First-principles data

According to r2SCAN, the Ta-Nb-Ru compound TaNbRu (P3m1) has a bulk modulus of 241 GPa.
At the r2SCAN level, the Sc-Mg-Ag compound Sc₄Mg₃Ag (P4/mmm) shows an elastic constant (C11) of 82.2 GPa, an elastic constant (C12) of 49.3 GPa, an elastic constant (C13) of 49.4 GPa, an elastic constant (C33) of 66.4 GPa, an elastic constant (C44) of 53.6 GPa and an elastic constant (C66) of 54.7 GPa.